Formula, Symmetry, Method, Result
orthorhombic SrNi4C2, "Cmmm, no. 65", r2SCAN, ΔHf 0.01 eV per atom
monoclinic Y2ON, "C2/c, no. 15", r2SCAN, "daylight transmittance of a 10 nm film 89 %; spectral width of the indefinite-permittivity range 0.00 eV; mean ε2 over 800–2500 nm (interband only, no Drude term) 6.0"
tetragonal CoPtSnO6, "P42nm, no. 102", r2SCAN+U, avg. Bader charge (Co) 1.79 e; avg. Bader charge (Pt) 1.89 e; avg. Bader charge (Sn) 2.59 e; avg. Bader charge (O) -1.04 e
Zr5Ir6In, Immm, r2SCAN, avg. Bader vol. (Zr) 12.4 Å3; avg. Bader vol. (Ir) 22.2 Å3; avg. Bader vol. (In) 14.9 Å3
tetragonal NiPdCuAl, "I-4m2, no. 119", r2SCAN, "resistivity × MFP, worst axis 14.6 ×10⁻¹⁶ Ω m²"
tetragonal Cr4Ni15Zn, "P4/mmm, no. 123", r2SCAN, avg. Bader vol. (Cr) 9.7 Å3; avg. Bader vol. (Ni) 11.4 Å3; avg. Bader vol. (Zn) 10.4 Å3
orthorhombic TiIr6Zn5, "Cmmm, no. 65", r2SCAN, dNN(Ir–Zn) 2.59 Å; dNN(Ti–Ir) 2.62 Å
monoclinic Sr2Ru2Ga2C, "C2/m, no. 12", r2SCAN, dNN(Ru–C) 1.85 Å; dNN(Ru–Ga) 2.47 Å; dNN(Sr–C) 2.90 Å
AuSb(PO4)2, C2/m, r2SCAN, effective electron mass in the b direction 0.48 m_e; electron effective mass along an axis tilted 2 degrees from [101] 0.52 m_e; effective electron mass m*e (∥ [10−1]) 2.0 m_e
Co(VO)2(PO4)2, P21/c, r2SCAN+U shifted to the HSE06 gap, RI at 589 nm (vibration direction 13° from a) 1.87; RI at 589 nm (along b) 1.88; index of refraction at 589 nm for light polarized 17° from the c-axis 2.12
trigonal ZnFeIrO6, "P-31c, no. 163", HSE06, maximum absolute site-projected moment within Fe spheres 3.40 μ_B; maximum absolute site-projected moment within Ir spheres 1.09 μ_B; maximum absolute site-projected moment within O spheres 0.33 μ_B
ScNiZn4, Pmma, r2SCAN, plasma frequency 4.30 eV; root-mean-square Fermi velocity 5.13 ×10⁵ m/s; interconnect figure of merit ρλ 14.5 ×10⁻¹⁶ Ω m²; minimum plasma energy ħω_p 3.14 eV; maximum Drude plasma frequency 5.60 eV; product of resistivity and electron mean free path along the most favourable axis 9.16 ×10⁻¹⁶ Ω m²
monoclinic Ac2BiScS6, "P21/c, no. 14", r2SCAN+rVV10, main component Vzz of the EFG tensor at Bi 9.56 ×10²¹ V/m²; ηQ(Bi) 0.66; size of the Bi NMR quadrupolar coupling CQ 97.5 MHz; highest zero-field quadrupole resonance frequency of the Bi nuclei 15.7 MHz; main component Vzz of the EFG tensor at Sc 1.51 ×10²¹ V/m²; ηQ(Sc) 0.33
BiZnF5, P21/c, r2SCAN + spin-orbit coupling, VB spin splitting 0.00 meV; α (VB spin splitting) 0.00 eV Å; conduction-band spin splitting 0.00 meV; conduction band spin splitting parameter αc 0.00 eV Å
ScRhCuSi2, I-4m2, r2SCAN, avg. Bader charge (Sc) 1.62 e; avg. Bader charge (Rh) -1.23 e; avg. Bader charge (Cu) -0.18 e; avg. Bader charge (Si) -0.11 e
monoclinic SrGe2I6, "C2/m, no. 12", r2SCAN+rVV10, size of the Ge NMR quadrupolar coupling CQ 3.71 MHz; highest zero-field quadrupole resonance frequency of the Ge nuclei 0.608 MHz
AuV3O9, C2/c, r2SCAN, avg. Bader vol. (Au) 16.8 Å3; avg. Bader vol. (V) 7.8 Å3; avg. Bader vol. (O) 17.5 Å3
Zr2WSi2, P4/mbm, r2SCAN, avg. Bader vol. (Zr) 13.6 Å3; avg. Bader vol. (W) 21.4 Å3; avg. Bader vol. (Si) 18.2 Å3
cubic MgCd3S4, "P-43m, no. 215", r2SCAN+rVV10, density of states effective mass for electrons 0.20 m_e; effective density of states in the conduction band at 300 K 2.2e+18 cm⁻³; CB1–CB2 separation 1.79 eV; effective mass of a hole (m*h) 1.0 m_e; hole DOS mass mdh 3.2 m_e; effective density of states in the valence band at 300 K 1.4e+20 cm⁻³
hexagonal LaTeF, "P-6m2, no. 187", r2SCAN shifted to the HSE06 gap, refractive index extrapolated to infinite wavelength 2.62; optical dielectric constant 6.87; refractive index n (λ = 589 nm) 2.87; long-wavelength Δn 0.178; optical birefringence at 589 nm 0.341; direct absorption onset at α = 1 μm⁻¹ 1.45 eV
orthorhombic AgTeO4, "Pca21, no. 29", r2SCAN, "n(O 2p) per atom summed over filled states 5.0; oxygen 2p band centre (filled states only, valence band top at zero) -3.61 eV"
PdIn2, I4/mcm, r2SCAN, avg. Bader vol. (Pd) 19.4 Å3; avg. Bader vol. (In) 21.1 Å3
orthorhombic Y2RhIrIn4, "Amm2, no. 38", r2SCAN, "resistivity × MFP, worst axis 17.0 ×10⁻¹⁶ Ω m²"
rhombohedral CoRh2GeO6, "R3, no. 146", r2SCAN+U, B0 227 GPa